DFT results

crystal & system & method & remark & result \\
\hline
a-Ta$_2$O$_5$ with a surface OH coverage of 4.7 per nm² & reaction [C5H7O2]* + Hf(NMe2)4 → NMe2* + [C5H7O2]Hf(NMe2)3* (Hf(NMe2)4 = tetrakis(dimethylamido)hafnium) at a full inhibitor layer of acetylacetone (enol) (bound by Hacac + OH* → C5H7O2* + H2O; 3.1 per nm²), 10 Pa gas pressure, 1.27 nm² cell & transition-state theory on rev-vdW-DF2//r²SCAN+rVV10 & not checked against measurements; a product has no bond to the surface, and might desorb; an unconfirmed saddle; one patch of a glass that a learned potential made; other bonds change too; the slab has a lower form; with estimated vibrations & log10 of the site-normalised net rate (s⁻¹) at 150 °C, parallel reactions not considered -23.5; log10 of the site-normalised net rate (s⁻¹) at 250 °C, parallel reactions not considered -20.3; log10 of the site-normalised net rate (s⁻¹) at 350 °C, parallel reactions not considered -18.1 \\
coherently strained Al film on clean W-terminated WC(0001) & - & r²SCAN+rVV10 & - & ε$_∥$ vs. own fcc (111) (+ tensile, − compressive) 3.1 % \\
hydroxylated α-cristobalite SiO$_2$(101) (single silanols, 4.9 OH/nm²) & band of the symmetric C-H stretch of CH3 bonded to N (4 modes per cell) at the reacting site after the step O-H* + HfCp(NMe2)3 → O-Hf(C5H5)(NMe2)2* + HNMe2, A$_{cell}$ = 1.6 nm² & rev-vdW-DF2 & such values missed their lab check in r2SCAN+rVV10; the product may have lower forms & harmonic vibrational frequency (intensity-weighted average) 2871 cm⁻¹ \\
gaseous SnCl2(C2H4)⁻ & doublet, in loosely held pieces, anion of: dichloro(ethylene)tin & ωB97X-D3(BJ) & - & Hirshfeld atomic charge of Sn -0.12 e; Hirshfeld (stockholder) charge of each Cl atom -0.39 e; Hirshfeld spin population on the Sn atom 0.88; Hirshfeld spin population per Cl atom 0.06 \\
amorphous In-Ga-Zn oxide (In:Ga:Zn = 5:1:6) & O atom (bonded to 2 In and 2 Zn; 2.76 Å from the defect) at an O vacancy holding two H (charge +2; as one H on metal and a hydroxyl; the missing O was bonded to 1 In, 1 Ga and 1 Zn; nearest metals Zn at 1.7 Å, Ga at 2.0 Å, In at 2.8 Å, Zn at 3.3 Å and Zn at 3.3 Å) & HSE06 on r²SCAN geometries & such values missed their lab check; a learned potential made the glass & ¹⁷O quadrupole coupling constant (C_Q) 2.15 MHz \\
bare rutile TiO2(110) & ordered monolayer of the phosphonic acid C8H19O3P (R-PO(OH)2 → RPO3H* + H*, R = octyl, H* on a surface anion), grafting density 2.61 molecules/nm², 1 per simulation cell & rev-vdW-DF2 & this kind of calculation missed its lab check; sensitive to the slab's thickness; such changes were mostly too negative & vacuum level shift ΔE$_{vac}$ on coating, excluding band bending -1.19 eV \\
isolated Zn atom on suspended pristine single-layer h-BN & adsorbed state, 72-atom supercell of the sheet & r²SCAN+rVV10 & - & HOMO energy referenced to vacuum at the atom-bearing face -6.07 eV; bottom empty electronic level, measured from the vacuum level on the side where the atom sits -1.05 eV \\
the gas-phase reaction CoCp(CO)(py) → CoCp(py) + CO & py: pyridine & ωB97M(2)//PBE0-D3(BJ) & this method missed its lab check; a ground state's spin is unsure & BDE_298 123.1 kJ/mol \\